Computed values

Within HISS, O_i near the SiO2/GaN interfaces (polar faces of GaN) (0.2 Å into the GaN from interface 1, the Ga face, (0001), of GaN against SiO2, bonded to 2 Ga + 1 N at charge +2, bonded to 3 Ga at charge -2) (remark: one site in one model; the same calculation in HSE06 missed its lab check) is found to have a +1/0 trap level above the GaN valence band edge of 0.98 eV and a 0/-2 trap level above the GaN valence band edge of 2.78 eV.
Within HSE, C on Ga's site near the interface of Si3N4 on the polar faces of GaN (0.5 Å into the GaN from interface 1, the Ga face, (0001), of GaN against Si3N4) (remark: one site in one model; a metastable level; includes a wider rearrangement of the stack; this method missed its lab check) is found to have a 0/-1 trap level above the GaN valence band edge of 2.67 eV.
Ge on Ga's site with added H near the interface of Al2O3 on GaN(0001) (3.5 Å into the GaN from interface 1, the Ga face, (0001), of GaN against Al2O3) was studied in HSE (remark: one site in one model; one charge is only metastable; the passivant doesn't stay bonded at the defect; its depth differs with its charge; this method missed its lab check), where its +2/+1 trap level above the GaN valence band edge equals 4.38 eV.